Simulation summary

[r2SCAN+U+rVV10] Rb₃KMn₂Cl₉ in P3̄m1: NN Mn–Cl separation = 2.38 angstrom, NN K–Cl separation = 2.95 angstrom, NN Rb–Cl separation = 3.45 angstrom
[DFT-r2SCAN] SrCu6Sn2 in P4/mmm: closest Cu–Cu contact distance = 2.52 angstrom, NN Cu–Sn separation = 2.61 angstrom, NN Sr–Sn separation = 3.41 angstrom
[r2SCAN+U+rVV10] MoH₂Br₆ in P1̄: NN H–Br separation = 1.44 angstrom, NN Mo–Br separation = 2.56 angstrom
[DFT-r2SCAN] BaLa8Co4 in I4/m: NN La–Co separation = 2.63 angstrom, NN Ba–La separation = 4.08 angstrom
[DFT-r2SCAN] ZrNi2Ga2 in P4/nmm: NN Ni–Ga separation = 2.26 angstrom, NN Zr–Ni separation = 2.89 angstrom
[DFT-r2SCAN] Pd3Se4 in C2/m: NN Pd–Se separation = 2.53 angstrom
[DFT-r2SCAN] VW₂Ru₅B₂ in P4/mbm: NN Ru–B separation = 2.13 angstrom, NN V–Ru separation = 2.55 angstrom, NN W–B separation = 2.59 angstrom
[DFT-r2SCAN] Cr₈Ir in I4/mmm: closest Cr–Cr contact distance = 2.50 angstrom, NN Cr–Ir separation = 2.61 angstrom
[r2SCAN+rVV10] C₆H₇IN₂S in P1̄: NN H–N separation = 1.02 angstrom, NN C–H separation = 1.08 angstrom, NN C–N separation = 1.32 angstrom, closest C–C contact distance = 1.38 angstrom, NN C–S separation = 1.68 angstrom, NN H–I separation = 2.46 angstrom
[DFT-r2SCAN] Mn₂Co₄GaAl in P4/mmm: NN Co–Al separation = 2.45 angstrom, NN Mn–Co separation = 2.45 angstrom, NN Co–Ga separation = 2.46 angstrom
[DFT-r2SCAN] CsBiZnF₆ in P3̄1c: NN Zn–F separation = 2.04 angstrom, NN Bi–F separation = 2.27 angstrom, NN Cs–F separation = 3.03 angstrom
[DFT-r2SCAN] Ba₃Zn₂Sn₃ in Cmcm: NN Zn–Sn separation = 2.73 angstrom, NN Ba–Sn separation = 3.47 angstrom
[r2SCAN+rVV10] CsCeGeSe₄ in P2₁: NN Ge–Se separation = 2.33 angstrom, NN Ce–Se separation = 3.01 angstrom, NN Cs–Se separation = 3.56 angstrom
[DFT-r2SCAN] Rh₄IrPt₇ in P3̄m1: NN Rh–Pt separation = 2.72 angstrom, NN Ir–Pt separation = 2.74 angstrom
[DFT-r2SCAN] K₂RhN₂ in P3̄m1: closest N–N contact distance = 1.22 angstrom, NN Rh–N separation = 1.85 angstrom, NN K–N separation = 3.00 angstrom
[r2SCAN+U+rVV10] NiI₃ in R3̄: NN Ni–I separation = 2.70 angstrom